SiH$_{2}$Cl$_{2}$/TiC(100), clean surface, undissociated, 0.82 molecules/nm² by r2SCAN+rVV10 (remark: at best metastable, as a reacted form is lower in r2SCAN+rVV10) => shortest bond from adsorbate Cl to surface Ti 2.73 Å, shortest bond from adsorbate H to surface Ti 2.12 Å, shortest bond from adsorbate Si to surface C 1.83 Å, largest change in Si-Cl bond length on adsorption 0.126 Å, largest change in Si-H bond length on adsorption 0.095 Å